K2MnCl5 in I4mm by r2SCAN+U+rVV10 -> μ0M 0.21 T
Au5Zn6 in No. 71 by r2SCAN meta-GGA -> ⟨q_Bader⟩(Au) -0.68 e, ⟨q_Bader⟩(Zn) 0.56 e
C7H12N2O6 in No. 4 by HSE06 hybrid DFT -> theoretical minimum direct band gap 3.89 eV, theoretical E_gap with SO coupling 3.89 eV
PbNiUO6 in No. 149 by r2SCAN+U -> Vzz(O) 7.69 ×10²¹ V/m², oxygen electric field gradient (EFG) asymmetry parameter 0.74, magnitude of CQ(O) 4.76 MHz, highest-frequency O NQR line 1.31 MHz
Ti2NbO6 in No. 162 by r2SCAN+U -> magnitude of CQ(Nb) 13.9 MHz, highest-frequency Nb NQR line 2.32 MHz, Vzz(O) -3.03 ×10²¹ V/m², oxygen electric field gradient (EFG) asymmetry parameter 0.67, magnitude of CQ(O) 1.87 MHz, highest-frequency O NQR line 0.524 MHz
BaCmCl5 in No. 15 by r2SCAN+rVV10 -> formation energy from the elements -2.81 eV atom⁻¹
ZnAl2S4 in P-42m by HSE06 hybrid DFT -> theoretical minimum direct band gap 4.08 eV, theoretical E_gap with SO coupling 4.06 eV [lab value: ZnAl2S4 (spinel, Fd-3m): band gap 3.42 eV]
Ti3Mn2Ir in No. 123, Mössbauer signal from 193Ir nuclei by r2SCAN meta-GGA -> Ir isomer shift relative to Ir metal 1.36 mm/s
Y2Cu3AuAl4 in No. 115 by r2SCAN meta-GGA -> density of states at the Fermi level with spin-orbit coupling 0.43 per eV per atom
Ba3AuIn3 in C2/m by r2SCAN meta-GGA -> cell volume per atom 36.0 Å^3/atom
Pt5AlSb in P4/mmm by r2SCAN meta-GGA -> 11 component of the elastic stiffness tensor in Voigt notation 273 GPa, 12 component of the elastic stiffness tensor in Voigt notation 162 GPa, 13 component of the elastic stiffness tensor in Voigt notation 172 GPa, 33 component of the elastic stiffness tensor in Voigt notation 282 GPa, 44 component of the elastic stiffness tensor in Voigt notation 89.2 GPa, 66 component of the elastic stiffness tensor in Voigt notation 104 GPa
TaV4W5 in No. 123 by r2SCAN meta-GGA -> Ta 5d PDOS per atom integrated over occupied states 4.0, occupied Ta 5d band centre relative to EF -2.32 eV, V 3d PDOS per atom integrated over occupied states 3.9, occupied V 3d band centre relative to EF -1.58 eV, W 5d PDOS per atom integrated over occupied states 5.0, occupied W 5d band centre relative to EF -2.15 eV
ZnInBr3 in P1 by r2SCAN with spin–orbit coupling -> r²SCAN bandgap including SOC 3.18 eV
SrSn3 in R-3m by r2SCAN meta-GGA -> formation energy from the elements -0.39 eV atom⁻¹
RbTb2Ag3Te5 in Cmcm by r2SCAN+rVV10 -> hole mass along the a-axis 0.17 m₀, hole mass parallel to the c-axis 0.58 m₀, effective hole mass parallel to b 1.6 m₀
Fr2Mn3Cl8 in No. 12 by HSE06 hybrid DFT -> magnitude of the largest Mn magnetic moment within atomic spheres 4.50 μB
Sr2PdPtBi4 in Amm2 by r2SCAN+rVV10 -> Sr 4d PDOS at EF (states/eV/Sr atom) 0.22, Pd 4d PDOS at EF (states/eV/Pd atom) 0.23, Pt 5d PDOS at EF (states/eV/Pt atom) 0.26, Bi 6s PDOS at EF (states/eV/Bi atom) 0.035, Bi 6p PDOS at EF (states/eV/Bi atom) 0.37
YMn2PN in No. 63 by r2SCAN meta-GGA -> formation energy from the elements -1.12 eV atom⁻¹
Y3Ag4Ga2 in No. 12 by r2SCAN meta-GGA (remark: metallic, and in good metals electrons carry most of the heat) -> Pugh's ratio B/G 2.28, longitudinal sound velocity vL 4.14 km/s, transverse sound velocity 2.18 km/s, average elastic wave velocity vm 2.44 km/s, θ_Debye 261 K, κ_min 0.61 W m⁻¹ K⁻¹
Rb3AgHg2Cl8 in P-3m1 by r2SCAN+rVV10 shifted to the HSE06 gap -> refractive index n (λ → ∞) 1.83, clamped-ion dielectric permittivity ε(∞) 3.33, real refractive index (589 nm) 1.90, optical birefringence (λ → ∞) 0.068, 589 nm birefringence 0.054, optical absorption edge at 1 μm⁻¹ (direct transitions only) 2.97 eV
Ta3SnC2 in No. 194 by r2SCAN meta-GGA -> Vzz(Sn) -23.2 ×10²¹ V/m², tin electric field gradient (EFG) asymmetry parameter 0.00, Vzz(C) -0.04 ×10²¹ V/m²
NaSrHfSbO6 in No. 216 by r2SCAN meta-GGA -> r2SCAN gap without SOC 4.45 eV
La2IrAu3Ga4 in No. 115 by r2SCAN meta-GGA -> unscreened Drude plasma energy 4.04 eV, minimum unscreened plasma energy over polarizations 1.81 eV, energy of the lowest-lying plasmon 13.23 eV, localized surface plasmon resonance quality factor −ε1/ε2 at 633 nm 0.18, fraction of incident sunlight absorbed by an opaque specimen 39 %, T_lum (film thickness 10 nm) 28 %
La3NiPt in No. 12 by r2SCAN meta-GGA -> magnetic moment per atom 0.09 μ_B/atom
cubic CsPbF3 by r2SCAN meta-GGA -> compression modulus 46 GPa
Y2Sc2Rh in No. 15 by r2SCAN meta-GGA -> cell volume per atom 25.6 Å^3/atom
C3H8NO6PZn in No. 14 by r2SCAN+rVV10 -> m*_DOS (electrons) 1.2 m₀, NC (300 K) 3.3e+19 per cm³, E_CB2 − E_CB1 0.28 eV, valence-band hole effective mass 26 m₀, mdh* 18 m₀, NV (300 K) 1.9e+21 per cm³
Sc4CuZn2Ga in No. 166 by r2SCAN meta-GGA -> cell volume per atom 18.1 Å^3/atom
TiRhGe in No. 46 by r2SCAN meta-GGA -> Ge 4p PDOS per atom integrated over occupied states 3.1, occupied Ge 4p band centre relative to EF -3.90 eV
Ta4WGeB2 in No. 140 by r2SCAN meta-GGA -> Ta 5d PDOS per atom integrated over occupied states 4.0, occupied Ta 5d band centre relative to EF -3.06 eV, W 5d PDOS per atom integrated over occupied states 4.9, occupied W 5d band centre relative to EF -3.33 eV, Ge 4s PDOS per atom integrated over occupied states 1.2, occupied Ge 4s band centre relative to EF -10.41 eV
CaCTeO5 in No. 61 by r2SCAN meta-GGA -> 11 component of the elastic stiffness tensor in Voigt notation 65.7 GPa, 12 component of the elastic stiffness tensor in Voigt notation 37.8 GPa, 13 component of the elastic stiffness tensor in Voigt notation 51.7 GPa, 22 component of the elastic stiffness tensor in Voigt notation 119 GPa, 23 component of the elastic stiffness tensor in Voigt notation 47.7 GPa, 33 component of the elastic stiffness tensor in Voigt notation 129 GPa
Tl3MgIn3Br8 in No. 166 by r2SCAN+rVV10 -> electron effective mass 0.30 m₀